Computed values

Task: estimate the r2SCAN, Reuss's bound at 300 K result for NaLuSiO4 (Pnma, #62).
Answer: bulk modulus (Reuss bound) at 300 K calculated with r²SCAN 107 GPa

Task: estimate the r2SCAN, Reuss's bound at 300 K result for Hf2Zr3Ir3N (P6_3/mcm, #193).
Answer: bulk modulus (Reuss bound) at 300 K calculated with r²SCAN 190.2 GPa

Q: What does r2SCAN, Reuss's bound at 300 K give for Eu3MgSi2O8 (C2/c)?
A: The bulk modulus (Reuss bound) at 300 K calculated with r²SCAN is 104.5 GPa.

Task: estimate the r2SCAN, Reuss's bound at 300 K result for AlB2-type DyGa2.
Answer: bulk modulus (Reuss bound) at 300 K calculated with r²SCAN 77.5 GPa

Task: estimate the r2SCAN, Reuss's bound at 300 K result for Tm3ScNi8Sn4 (Pmm2, #25).
Answer: bulk modulus (Reuss bound) at 300 K calculated with r²SCAN 113.9 GPa

Task: estimate the r2SCAN, Reuss's bound at 300 K result for Zn2VO3(IO4) (Pc, #7).
Answer: bulk modulus (Reuss bound) at 300 K calculated with r²SCAN 72.5 GPa

Task: estimate the r2SCAN, Reuss's bound at 300 K result for LiSn3 (R-3m, #166).
Answer: bulk modulus (Reuss bound) at 300 K calculated with r²SCAN 35.1 GPa

Task: estimate the r2SCAN, Reuss's bound at 300 K result for BaTb2MgO5 (Pnma).
Answer: bulk modulus (Reuss bound) at 300 K calculated with r²SCAN 130 GPa

Task: estimate the r2SCAN, Reuss's bound at 300 K result for TaRe (Pm-3m, #221).
Answer: bulk modulus (Reuss bound) at 300 K calculated with r²SCAN 292 GPa

Q: What does r2SCAN, Reuss's bound at 300 K give for Be2C (Fm-3m, #225)?
A: The bulk modulus (Reuss bound) at 300 K calculated with r²SCAN is 196 GPa.

Task: estimate the r2SCAN, Reuss's bound at 300 K result for TmZn5 (P6/mmm, #191).
Answer: bulk modulus (Reuss bound) at 300 K calculated with r²SCAN 88.3 GPa

As measured, ZnSe (F-43m) has a bulk modulus of 62 GPa (zincblende, ultrasonic).
Task: estimate the r2SCAN+rVV10, Reuss's bound at 300 K result for zinc-blende ZnSe.
Answer: bulk modulus (Reuss bound) at 300 K calculated with r²SCAN 66.1 GPa